Computed values

## ZrSnGe2O7 (space group C2)
r²SCAN results
remark: has imaginary modes; without LO-TO splitting
ω_max(Γ): 888 1/cm

## antiperovskite Mn4N (space group Pm-3m)
r²SCAN results
remark: without LO-TO splitting
ω_max(Γ): 599 1/cm

## full-Heusler Co₂MnAl
r²SCAN results
remark: without LO-TO splitting
ω_max(Γ): 357 1/cm

## hexagonal LuYO₃ (space group P6₃/mmc)
r²SCAN results
remark: without LO-TO splitting
ω_max(Γ): 611 1/cm